Simulation summary

| compound | system | theory | remark | εxx^∞ (x ⊥ c) | optical dielectric constant along the c-axis |
|---|---|---|---|---|---|
| wurtzite ZnO co-doped with Li (16.7% of cation sites) and Sc (16.7% of cation sites) | fully relaxed, single Zn32Li8Sc8O48 SQS | r²SCAN+rVV10 | this method missed its lab check | 3.93 | 3.99 |
| wurtzite GaN doped with 33.3% Y on the cation sites | (0001) film, in-plane biaxial strain +3%, a single quasi-random Ga32Y16N48 configuration | DFT (PBEsol) | the same calculation in r2SCAN+rVV10 missed its lab check | 6.77 | 6.80 |
| wurtzite Al0.67Sc0.33N doped with 16.7% La on the cation sites | (0001) film, in-plane biaxial strain -2%, a single quasi-random Al24Sc16La8N48 configuration | r2SCAN meta-GGA | the same calculation in r2SCAN+rVV10 missed its lab check | 5.82 | 5.92 |
| wurtzite AlN co-doped with Ca (16.7% of cation sites) and V (8.33% of cation sites) | fully relaxed, single Al36Ca8V4N48 SQS | r²SCAN+rVV10 | this method missed its lab check | 5.17 | 5.31 |
| wurtzite AlN co-doped with Li (12.5% of cation sites) and Hf (25% of cation sites) | fully relaxed, single Al30Hf12Li6N48 SQS | HSE06 hybrid DFT | the same calculation in r2SCAN+rVV10 missed its lab check | 4.79 | 5.11 |
| w-Zn0.67Mg0.33O with 4.17% Hf and 4.17% compensating vacancies on the cation sublattice | fully relaxed, single Zn28Mg16Hf2O48 SQS | DFT (PBEsol) | the same calculation in r2SCAN+rVV10 missed its lab check | 3.96 | 4.10 |
| wurtzite GaN co-doped with Li (8.33% of cation sites) and Nb (8.33% of cation sites) | fully relaxed, single Ga40Li4Nb4N48 SQS | r2SCAN meta-GGA | the same calculation in r2SCAN+rVV10 missed its lab check | 5.93 | 6.27 |
| wurtzite GaN co-doped with Zn (8.33% of cation sites) and Ti (8.33% of cation sites) | (0001) film, in-plane biaxial strain -2%, a single quasi-random Ga40Zn4Ti4N48 configuration | r²SCAN+rVV10 | this method missed its lab check | 5.65 | 6.09 |
| wurtzite AlN with Sc on 41.7% of the cation sites, with the dopants confined to every second basal plane | stress-free, Al28Sc20N48 cell | DFT-LDA | the same calculation in r2SCAN+rVV10 missed its lab check | 5.68 | 5.74 |
| wurtzite AlN co-doped with Zn (16.7% of cation sites) and Zr (16.7% of cation sites) | (0001) film, in-plane biaxial strain -3%, a single quasi-random Al32Zn8Zr8N48 configuration | DFT-LDA | the same calculation in r2SCAN+rVV10 missed its lab check | 5.72 | 5.96 |
| wurtzite Al0.75Sc0.25N with Zn on 6.25% of the cation sites and compensating vacancies on 2.08% of the N sites | stress-free, one quasi-random Al33Sc12Zn3N47 cell | r²SCAN+rVV10 | this method missed its lab check | 4.92 | 5.17 |
| wurtzite AlN co-doped with Zn (4.17% of cation sites) and Ta (2.08% of cation sites) | fully relaxed, single Al45Zn2TaN48 SQS | r²SCAN+rVV10 | this method missed its lab check | 4.35 | 4.58 |
| wurtzite GaN doped with 8.33% Dy on the cation sites | fully relaxed, single Ga44Dy4N48 SQS | r2SCAN meta-GGA | the same calculation in r2SCAN+rVV10 missed its lab check | 5.60 | 5.74 |
| wurtzite AlN with Fe on 4.17% of the cation sites | stress-free, one quasi-random Al46Fe2N48 cell | DFT-LDA | the same calculation in r2SCAN+rVV10 missed its lab check | 4.73 | 4.98 |
| wurtzite AlN doped with 16.7% Sc on the cation sites | (0001) film, in-plane biaxial strain -2%, a single quasi-random Al40Sc8N48 configuration | r2SCAN meta-GGA | the same calculation in r2SCAN+rVV10 missed its lab check | 4.55 | 4.77 |
| wurtzite ZnO with Mg on 41.7% of the cation sites | stress-free, one quasi-random Zn28Mg20O48 cell | r2SCAN meta-GGA | the same calculation in r2SCAN+rVV10 missed its lab check | 3.50 | 3.57 |
| wurtzite AlN co-doped with Zn (4.17% of cation sites) and Si (4.17% of cation sites) | fully relaxed, single Al44Zn2Si2N48 SQS | r²SCAN+rVV10 | this method missed its lab check | 4.25 | 4.45 |
| wurtzite Zn0.67Mg0.33O doped with 4.17% Sr on the cation sites | fully relaxed, single Zn30Mg16Sr2O48 SQS | DFT (PBEsol) | the same calculation in r2SCAN+rVV10 missed its lab check | 4.06 | 4.15 |
| wurtzite GaN with Ca on 12.5% of the cation sites and Zr on 12.5% of the cation sites | stress-free, one quasi-random Ga36Ca6Zr6N48 cell | DFT (PBEsol) | the same calculation in r2SCAN+rVV10 missed its lab check | 6.40 | 6.60 |
| w-Al0.75Sc0.25N with 6.25% Hf and 2.08% compensating vacancies on the cation sublattice | (0001) film, in-plane biaxial strain +2%, a single quasi-random Al32Sc12Hf3N48 configuration | r2SCAN meta-GGA | the same calculation in r2SCAN+rVV10 missed its lab check | 5.00 | 5.34 |
| wurtzite AlN with C on 2.08% of the anion sites and O on 2.08% of the anion sites | stress-free, Al48CN46O cell | DFT-LDA | the same calculation in r2SCAN+rVV10 missed its lab check | 4.46 | 4.70 |
| w-ZnO with 8.33% La and 4.17% compensating vacancies on the cation sublattice | fully relaxed, single Zn42La4O48 SQS | r2SCAN meta-GGA | the same calculation in r2SCAN+rVV10 missed its lab check | 4.21 | 4.32 |
| B-doped wurtzite AlN (25% of cations replaced), dopants in full columns along [0001] | relaxed lattice, Al36B12N48 simulation cell | DFT-LDA | the same calculation in r2SCAN+rVV10 missed its lab check | 4.65 | 4.83 |
| La-doped wurtzite AlN (8.33% of cations replaced), dopants in full columns along [0001] | relaxed lattice, Al44La4N48 simulation cell | r²SCAN+rVV10 | this method missed its lab check | 4.68 | 4.74 |